First-principles data

Q: What does DFT (PBE) give for monoclinic Sn2Ge2STe3 in Cm (+2% biaxial strain in the (010) plane)?
A: The computed VBM–CBM gap is 0.37 eV.

Task: estimate the revTPSS result for cubic ZrPbO3 in Pm-3m.
Answer: computed VBM–CBM gap 2.36 eV